DFT results

Within PET-OMat-S (machine-learned potential), WRu₂Ga (space group P4/mmm) is found to have a second-order elastic constant C44 of 131.2 GPa, a Poisson's ratio (Hill) of 0.331, a longitudinal wave velocity of the polycrystalline aggregate of 5.347 km/s, a transverse elastic wave velocity in the polycrystal of 2.687 km/s and a Debye temperature derived from elastic moduli of 368.8 K. Ta₂Pd (space group P4/nmm) was studied in EAM (force field), where its second-order elastic constant C44 equals 82.37 GPa, its Poisson's ratio (Hill) equals 0.360, its longitudinal wave velocity of the polycrystalline aggregate equals 4.085 km/s, its transverse elastic wave velocity in the polycrystal equals 1.910 km/s and its Debye temperature derived from elastic moduli equals 246.9 K. YRhAu₂ (space group P4/mmm) was studied in PET-OMAD-S (machine-learned potential), where its second-order elastic constant C44 equals 79.53 GPa, its Poisson's ratio (Hill) equals 0.324, its longitudinal wave velocity of the polycrystalline aggregate equals 4.033 km/s, its transverse elastic wave velocity in the polycrystal equals 2.059 km/s and its Debye temperature derived from elastic moduli equals 264.5 K. GaB2P3 (space group P3m1) was studied in PBEsol, where its second-order elastic constant C44 equals 78.93 GPa, its Poisson's ratio (Hill) equals 0.213, its empirically predicted hardness HV equals 13.28 GPa, its longitudinal wave velocity of the polycrystalline aggregate equals 8.175 km/s, its transverse elastic wave velocity in the polycrystal equals 4.937 km/s and its Debye temperature derived from elastic moduli equals 672.1 K.